Task: estimate the r2SCAN with semicore states result for an O atom (bonded to 2 In and 2 Zn at 1.98 to 2.35 Å) in a-In–Ga–Zn–O with cation ratio In:Ga:Zn = 5:1:3 (defect-free, melt-quenched sample 5) (remark: such values missed their lab check; a learned potential made the glass).
Answer: NQCC C_Q for ¹⁷O 2.88 MHz

Q: What does r2SCAN give for an O atom (bonded to 1 In, 1 Ga and 1 Zn; 3.61 Å from the defect) at interstitial H (charge +1; as a hydroxyl; nearest metals Ga at 2.2 Å, Zn at 2.4 Å, Ga at 2.7 Å, In at 2.8 Å and In at 2.9 Å) in a-In–Ga–Zn–O with cation ratio In:Ga:Zn = 1:4:1 (remark: such values missed their lab check; a learned potential made the glass)?
A: The NQCC C_Q for ¹⁷O is 5.01 MHz and the η (EFG) is 0.36.

Q: What does LAK on r2SCAN geometries give for an O atom (bonded to 1 In and 3 Zn; 3.95 Å from the defect) at interstitial H (charge -1; as a hydroxyl; nearest metals Zn at 2.3 Å, Zn at 2.5 Å, Zn at 2.7 Å, In at 2.7 Å and In at 2.7 Å) in a-In-Zn-O (cation ratio In:Zn = 1:3) (remark: such values missed their lab check; a learned potential made the glass; it may ionize in a larger cell; metals trap two of the electrons, and in HSE06 such forms are almost never as stable as charge +1)?
A: The NQCC C_Q for ¹⁷O is 2.27 MHz.

Q: What does LAK on r2SCAN geometries give for an O atom (bonded to 4 In at 2.12 to 2.55 Å) in a-In-Zn-O (cation ratio In:Zn = 2:1) (defect-free, melt-quenched sample 6) (remark: such values missed their lab check; a learned potential made the glass)?
A: The NQCC C_Q for ¹⁷O is 1.81 MHz.

Q: What does r2SCAN give for an O atom (bonded to 1 Ga and 3 Zn; 3.14 Å from the defect) at interstitial H (charge -1; as a hydroxyl; nearest metals Ga at 2.4 Å, Zn at 2.4 Å, Zn at 2.8 Å, Zn at 3.0 Å and Zn at 3.1 Å) in a-Ga-Zn-O (cation ratio Ga:Zn = 1:5) (remark: such values missed their lab check; a learned potential made the glass; metals trap two of the electrons, and in HSE06 such forms are almost never as stable as charge +1; includes a lasting rearrangement of the glass)?
A: The NQCC C_Q for ¹⁷O is -0.91 MHz and the η (EFG) is 0.37.

Task: estimate the HSE06 on r2SCAN geometries result for an O atom (bonded to 2 In and 1 Ga; 2.60 Å from the defect) at an O vacancy holding one H (charge -1; as H on metal; the missing O was bonded to 2 In and 1 Ga; nearest metals Ga at 1.6 Å, In at 1.9 Å, In at 2.4 Å, In at 3.1 Å and Ga at 3.1 Å) in a-In-Ga-O (cation ratio In:Ga = 2:1) (remark: such values missed their lab check; a learned potential made the glass; metals trap two of the electrons, and in HSE06 such forms are almost never as stable as charge +1; the sign means little, as η is near 1).
Answer: NQCC C_Q for ¹⁷O 4.29 MHz

Q: What does LAK on r2SCAN geometries give for an O atom (bonded to 2 In and 1 Ga; to 3 In and 1 Ga without the defect; 1.69 Å from the defect) at an O vacancy (charge +2; the missing O was bonded to 2 In and 1 Ga; nearest metals Ga at 2.1 Å, In at 2.5 Å, In at 2.7 Å, In at 3.1 Å and In at 3.2 Å) in a-In-Ga-O (cation ratio In:Ga = 3:1) (remark: such values missed their lab check; a learned potential made the glass)?
A: The NQCC C_Q for ¹⁷O is 4.13 MHz.

Task: estimate the r2SCAN result for an O atom (bonded to 1 Ga and 2 Zn; to 2 Ga and 2 Zn without the defect; 3.27 Å from the defect) at an O vacancy holding one H (charge +1; as H on metal; the missing O was bonded to 1 Ga and 2 Zn; nearest metals Ga at 1.7 Å, Zn at 2.0 Å, Zn at 2.2 Å, Zn at 2.9 Å and Zn at 3.8 Å) in a-Ga-Zn-O (cation ratio Ga:Zn = 1:1) (remark: such values missed their lab check; a learned potential made the glass).
Answer: NQCC C_Q for ¹⁷O 3.00 MHz and η (EFG) 0.89

Q: What does r2SCAN with semicore states give for an O atom (bonded to 3 In and 1 Zn at 2.01 to 2.17 Å) in amorphous In-Ga-Zn oxide (In:Ga:Zn = 2:3:1) (defect-free, quenched sample 5) (remark: such values missed their lab check; a learned potential made the glass)?
A: The NQCC C_Q for ¹⁷O is 0.90 MHz.

Q: What does HSE06 on r2SCAN geometries give for an O atom (bonded to 3 In and 1 Zn; 2.86 Å from the defect) at interstitial H (charge +1; as a hydroxyl; nearest metals Zn at 2.3 Å, Zn at 2.4 Å, Zn at 2.6 Å, Zn at 2.6 Å and Zn at 2.6 Å) in a-In-Zn-O (cation ratio In:Zn = 1:2) (remark: such values missed their lab check; a learned potential made the glass; the sign means little, as η is near 1)?
A: The NQCC C_Q for ¹⁷O is -2.45 MHz.

Task: estimate the LAK on r2SCAN geometries result for an O atom (bonded to 2 In and 2 Zn; 3.98 Å from the defect) at interstitial H (charge -1; as H on metal; nearest metals In at 1.9 Å, In at 2.0 Å, In at 2.6 Å, In at 3.2 Å and In at 3.5 Å) in a-In-Zn-O (cation ratio In:Zn = 1:1) (remark: such values missed their lab check; a learned potential made the glass; usually not the lowest form at this charge).
Answer: NQCC C_Q for ¹⁷O 1.24 MHz

Task: estimate the r2SCAN result for an O atom (bonded to 4 In; 3.02 Å from the defect) at an O vacancy (charge 0; the missing O was bonded to 4 In; nearest metals In at 2.0 Å, In at 2.2 Å, In at 2.5 Å, In at 2.5 Å and In at 3.4 Å) in amorphous In2O3 (remark: such values missed their lab check; a learned potential made the glass; it may ionize in a larger cell; the sign means little, as η is near 1).
Answer: NQCC C_Q for ¹⁷O -1.93 MHz and η (EFG) 0.91

Task: estimate the HSE06 on r2SCAN geometries result for an O atom (bonded to 3 In and 1 Ga; 3.68 Å from the defect) at interstitial H (charge -1; as a hydroxyl; nearest metals Ga at 2.4 Å, In at 2.8 Å, In at 3.0 Å, In at 3.2 Å and Ga at 3.2 Å) in amorphous In-Ga-Zn oxide (In:Ga:Zn = 3:2:1) (remark: such values missed their lab check; a learned potential made the glass; it may ionize in a larger cell; metals trap two of the electrons, and in HSE06 such forms are almost never as stable as charge +1; includes a lasting rearrangement of the glass).
Answer: NQCC C_Q for ¹⁷O 2.44 MHz

Task: estimate the LAK on r2SCAN geometries result for an O atom (bonded to 3 In and 1 Zn at 2.07 to 2.27 Å) in amorphous In-Zn oxide (In:Zn = 5:1) (defect-free, quenched sample 3) (remark: such values missed their lab check; a learned potential made the glass).
Answer: NQCC C_Q for ¹⁷O 2.35 MHz

Task: estimate the HSE06 on r2SCAN geometries result for an O atom (bonded to 3 Ga; 3.23 Å from the defect) at an O vacancy (charge 0; the missing O was bonded to 2 Ga and 1 Zn; nearest metals Ga at 1.5 Å, Ga at 1.6 Å, Zn at 3.3 Å, Ga at 3.3 Å and Ga at 3.5 Å) in a-Ga-Zn-O (cation ratio Ga:Zn = 2:1) (remark: such values missed their lab check; a learned potential made the glass; the sign means little, as η is near 1).
Answer: NQCC C_Q for ¹⁷O 5.02 MHz

Q: What does r2SCAN with semicore states give for an O atom (bonded to 2 Ga and 1 Zn at 1.83 to 1.91 Å) in a-Ga-Zn-O (cation ratio Ga:Zn = 1:2) (defect-free, melt-quenched sample 5) (remark: such values missed their lab check; a learned potential made the glass)?
A: The NQCC C_Q for ¹⁷O is 5.84 MHz.